Computed values

CdSiP2 [I-42d], +0.75% biaxial strain in the (001) plane by HSE06 => theoretical smallest direct gap 1.943 eV, hole mass (harmonic mean over directions) 0.294 m_e, energy relative to the unstrained cell 0.792 meV/atom, mean in-plane stress, positive in tension 0.789 GPa [expt.: unstrained CdSiP2 (chalcopyrite, I-42d): smallest direct gap 2.71 eV (90 K, thermoreflectance), hole mass 0.7 m_e]
monoclinic Pb3 S1 Sn3 Te5 [Cm] by PBEsol => theoretical smallest direct gap 0.218 eV
monoclinic Ag2 S3 Si1 [P21/c], biaxially strained by +3% in the (001) plane by M06-2X => theoretical smallest direct gap 5.354 eV
monoclinic S1 Se1 Si1 [P21/c], ε = +2% along [001], all other strain components zero by LC-ωPBE => theoretical smallest direct gap 8.969 eV, median energy of the optical transitions 13.07 eV
LiNbO2 [P63/mmc], -3.6% uniaxial strain along [11-20], other dimensions held by HSE06 => theoretical smallest direct gap 2.319 eV, hole mass (harmonic mean over directions) 0.679 m_e, energy relative to the unstrained cell 20.17 meV/atom, uniaxial stress, positive in tension -19.17 GPa
monoclinic Cd1 Cu2 S1 Si1 Te3 [Pc] by r2SCAN => theoretical smallest direct gap 0.743 eV
trigonal Pt1 S3 Se3 Sn2 [P3m1], uniaxial [1-100] strain of +0.5% by TPSSh => theoretical smallest direct gap 1.815 eV
hexagonal La2 O6 Sc1 Y1 [P-6m2], uniaxial [0001] strain of -1% by B3PW91 => theoretical smallest direct gap 3.414 eV
monoclinic Cl1 Cs3 F5 Rh1 [Cm], in the Rb3RhClF5 lattice by PBEsol => theoretical smallest direct gap 1.967 eV
Y2S2Se [R-3m], on the lattice of Bi2S2Se by CAM-B3LYP => theoretical smallest direct gap 6.703 eV
cubic N2 Na1 V1 [Fd-3m] by HSE06 => theoretical smallest direct gap 1.345 eV
rhombohedral P2 S1 Te2 [R-3m] by r2SCAN+D3(BJ) => theoretical smallest direct gap 0.827 eV
monoclinic C4H4N8O2 [P21/c], at p = 1.5 GPa by r2SCAN+D4 => theoretical smallest direct gap 2.459 eV
tetragonal Al3 B2 Sb5 [I-4m2] by HSE06 => theoretical smallest direct gap 0.761 eV, hole mass (harmonic mean over directions) 0.203 m_e
monoclinic S1 Se5 Ti3 [Cm], in the Sn3SSe5 lattice by rev-vdW-DF2 (remark: doubtful: the gap is so narrow that the bands may be crossed or inverted) => theoretical smallest direct gap 0.129 eV
monoclinic Br1 C1 I1 N1 P1 Sr2 [Pm], in the Ba2CPNIBr lattice by r2SCAN => theoretical smallest direct gap 3.206 eV
C5FeO5 [C2/c], at 4 GPa by optB86b-vdW => theoretical smallest direct gap 3.495 eV
AsCl3 [R-3], at 8 GPa by DSH => theoretical smallest direct gap 4.979 eV
tetragonal Ba1 Ca2 N1 P1 [P4/mmm], at p = 4.5 GPa by HSE12s => theoretical smallest direct gap 0.443 eV
cubic Br3 K1 Yb1 [Pm-3m], biaxially strained by +1.5% in the (111) plane by HSE06 (remark: 4f levels left out) => theoretical smallest direct gap 5.270 eV, hole mass (harmonic mean over directions) 1.355 m_e, mean in-plane stress, positive in tension 0.444 GPa
ScSb3Se4Te2 [Cm], -3% uniaxial strain along [010] by rev-vdW-DF2 => theoretical smallest direct gap 0.476 eV
CsCdBiBr6 [P-31c] by PBEsol => theoretical smallest direct gap 3.605 eV
trigonal Ge4 Si7 Sn1 [P3m1], biaxially strained by +1.5% in the (0001) plane by B1WC => theoretical smallest direct gap 0.711 eV
tetragonal Ge1 O4 Sr2 [I4/mmm] by WC => theoretical smallest direct gap 3.199 eV